DFT results

Compound; Symmetry; System; Theory; Remark; Result
FeCl4; I-42m; -; r2SCAN+D3(BJ); -; net moment 0.80 μB/atom
Ga6AsSb5; Pmm2; -; SCAN; doubtful: it includes the strain energy of another functional's geometry; energy of formation -0.18 eV/atom
BaCaCu8As4; C2/m; -; r2SCAN; -; mean distance from the As site to its 4 nearest neighbours 2.404 Å
SiGeO4; I-4; -; r2SCAN; -; energy of formation -2.40 eV/atom
Ti2VMoC4; C2/m; -; PET-OMat-S (machine-learned potential); -; volume 9.9 Å³/atom
BaHfNb2O8; P-3m1; -; CHGNet 0.3.0 (machine-learned potential); -; "elastic constant C44 5.22 GPa; Poisson's ratio (Hill average) 0.403; longitudinal speed of sound in a polycrystal 3.447 km/s; transverse speed of sound in a polycrystal 1.388 km/s; elastic Debye temperature 176.1 K"
Mg3HfSe2Br6; P21/c; -; PET-OMat-S (machine-learned potential); without LO-TO splitting; top optical phonon 372 cm-1
ScNi6Zn; P-6m2; -; OFR2; -; net moment 0.20 μB/atom
Ba2ZrTiN4; P4mm; -; HSE06; -; calculated smallest direct gap 1.920 eV
Y3NiZn2Al3; P-62m; -2% uniaxial deformation along [0001]; HSE06; -; density of states within about 0.2 eV of the Fermi level 0.423 states/eV per atom
Hg6TeS3Se2; -; 2D sheet; LDA; -; hole mass (harmonic mean over directions) 0.238 m_e
K2N2F; C2/m; -; PBEsol; doubtful: two programs disagree under PBEsol; volume 18.1 Å³/atom